Calculated properties

GFN1-xTB (tight binding) gives ordered InP₀.₄As₀.₆ (Imm2, #44) a bulk elastic modulus of 58 GPa.